DFT results

* hafnon (hafnium silicate), N_O-Y_Hf complex, charge 0, spin 1, about Cs symmetry, nucleus: Y with 7 O at 2.19 to 2.38 Å and 1 N at 2.68 Å, part of the defect, 2.68 Å from the atom with the most spin: HSE (remark: the isotropic part lacks core polarization) principal ⁸⁹Y hyperfine value (smallest in size) 1.78 MHz, principal ⁸⁹Y hyperfine value (middle in size) 1.80 MHz, principal ⁸⁹Y hyperfine value (largest in size) -1.87 MHz
* cubic Y2O3 (Ia-3), F on O's site next to F on O's site, charge -1, spin 1/2, about C1 symmetry, nucleus: Y with 4 O at 2.19 to 2.34 Å and 1 F at 2.34 Å, with the most spin: HSE (remark: hardly checked against measurements for such a metal; the orbital term is left out, and may be large; the isotropic part lacks core polarization) principal ⁸⁹Y hyperfine value (smallest in size) -50.0 MHz, principal ⁸⁹Y hyperfine value (middle in size) -50.4 MHz, principal ⁸⁹Y hyperfine value (largest in size) -58.6 MHz